Computed values

Task: estimate the r2SCAN+rVV10 shifted to the HSE06 gap result for monoclinic PuLaCs2S4 [P2/m, monoclinic].
Answer: calculated absorption onset relative to the band gap 0.34 eV, absorption threshold for vertical transitions at α = 10 μm⁻¹ 4.02 eV, direct absorption coefficient at 589 nm 0.00 per μm and photovoltaic efficiency limit of a 0.5 μm film from direct optical transitions 12.8 %

Q: What does r2SCAN+rVV10 give for trigonal Cs6O2Te [P31m, trigonal]?
A: The E_form is -1.20 eV/atom.

Task: estimate the r²SCAN result for orthorhombic Au9Pd2Sr3 [Immm, orthorhombic].
Answer: E_form -0.58 eV/atom

Q: What does r2SCAN+U+rVV10 give for orthorhombic MnTl2Br3Cl [Immm, orthorhombic]?
A: The hole effective mass along the c axis is 1.8 m_0, the m*h,a is 4.2 m_0 and the hole effective mass along [010] is 5.3 m_0.

Q: What does r²SCAN give for monoclinic CdMg5O6 [C2/m, monoclinic]?
A: The K/G is 1.49, the longitudinal acoustic velocity is 8.18 km s⁻¹, the shear wave velocity is 4.87 km s⁻¹, the average speed of sound is 5.39 km s⁻¹, the Debye temp. is 745 K and the minimum lattice contribution to the thermal conductivity is 2.1 W/(m K).

Task: estimate the r2SCAN+rVV10 result for hexagonal AlMnLa3Se7 [P63, hexagonal].
Answer: energy above the hull (EAH) 0.0 meV atom⁻¹, cohesive energy per atom 5.11 eV/atom and volumetric mass density 5.68 g cm⁻³

Q: What does r2SCAN+U give for trigonal TaMn2Sr3O9 [P-3m1, trigonal]?
A: The largest sphere-integrated spin magnetic moment is 2.99 Bohr magnetons.

Task: estimate the r²SCAN result for rhombohedral Al2Cu4MgLa [R-3m, rhombohedral].
Answer: reflectivity for light of wavelength 450 nm 47 %, reflectivity for light of wavelength 550 nm 52 %, reflectivity for light of wavelength 633 nm 54 % and reflectivity for light of wavelength 650 nm 56 %